Simulation summary

[r2SCAN] lanthanum oxyselenide [P3̄m1, No. 164]: theoretical density = 6.20 g cm⁻³, energy relative to competing phases = -117 meV/atom, cohesion energy = 6.61 eV per atom
[r2SCAN] PdMnF₅ [P1̄, No. 2]: ΔE_f = -2.18 eV per atom
[r2SCAN+rVV10] Hg₂LiCsBr₆ [P3₂, No. 145]: theoretical electronic band gap = 2.43 eV
[r2SCAN] FeBi₂KO₆ [P2₁, No. 4]: net magnetization = 0.00 μB/atom